Computed values

compound; symmetry; functional; result
Y2AlSn2; P4/mbm, #127; r²SCAN; ρλ along the worst axis 22.2 ×10⁻¹⁶ Ω m²
DyZnAl; P63/mmc, #194; r²SCAN; ρλ along the worst axis 17.6 ×10⁻¹⁶ Ω m²
Hf2CoGe; Amm2, #38; r²SCAN; ρλ along the worst axis 36.7 ×10⁻¹⁶ Ω m²
CaRh2Zn4; P42/mnm; r²SCAN; ρλ along the worst axis 18.0 ×10⁻¹⁶ Ω m²
CaMn2PuO6; Cm, #8; r²SCAN+U; "ρλ along the worst axis 30.4 ×10⁻¹⁶ Ω m²; current spin polarisation P 100 %"
Zr2Zn2Al; P4/mbm, #127; r²SCAN; ρλ along the worst axis 21.3 ×10⁻¹⁶ Ω m²
Hf3Pd2CuZn3; P-62m, #189; r²SCAN; ρλ along the worst axis 28.6 ×10⁻¹⁶ Ω m²
BaAg6P2; P4/mmm; r²SCAN; ρλ along the worst axis 26.8 ×10⁻¹⁶ Ω m²
kagome iron monostannide; P6/mmm, #191; r²SCAN; "ρλ along the worst axis 17.1 ×10⁻¹⁶ Ω m²; current spin polarisation P 59 %"
V3CrMn4; P4/mmm, #123; r²SCAN; "ρλ along the worst axis 14.3 ×10⁻¹⁶ Ω m²; current spin polarisation P 90 %"
HfRh6Ge3P; P-6m2; r²SCAN; ρλ along the worst axis 21.4 ×10⁻¹⁶ Ω m²
MgPd6Au2; P42/mnm, #136; r²SCAN; ρλ along the worst axis 12.8 ×10⁻¹⁶ Ω m²
Mg3Pd; P63cm, #185; r²SCAN; ρλ along the worst axis 13.7 ×10⁻¹⁶ Ω m²
orthorhombic TbPdAl; -; r²SCAN; ρλ along the worst axis 26.3 ×10⁻¹⁶ Ω m²
Ag5MnBr12; C2/m, #12; r²SCAN+rVV10; "ρλ along the worst axis 86.0 ×10⁻¹⁶ Ω m²; current spin polarisation P 88 %"
SrPdPtGa5; Imm2; r²SCAN; ρλ along the worst axis 23.0 ×10⁻¹⁶ Ω m²
Gd2YMg3AgAu2; Amm2, #38; r²SCAN; ρλ along the worst axis 31.7 ×10⁻¹⁶ Ω m²
NiPd6Sb; C2/m, #12; r²SCAN; "ρλ along the worst axis 19.7 ×10⁻¹⁶ Ω m²; current spin polarisation P 30 %"
WNiRhPt; I-4m2, #119; r²SCAN; ρλ along the worst axis 11.3 ×10⁻¹⁶ Ω m²
ZrAl4C4; P-3m1, #164; r²SCAN; ρλ along the worst axis 517 ×10⁻¹⁶ Ω m²
VPd6In; P4/mmm, #123; r²SCAN; ρλ along the worst axis 39.2 ×10⁻¹⁶ Ω m²
Ca2Rh2Si; C2/c; r²SCAN; ρλ along the worst axis 53.7 ×10⁻¹⁶ Ω m²
KYCuSe3; P21/m, #11; r²SCAN+rVV10; ρλ along the worst axis 167 ×10⁻¹⁶ Ω m²
Ba8As5Se; I-4; r²SCAN+rVV10; ρλ along the worst axis 61.9 ×10⁻¹⁶ Ω m²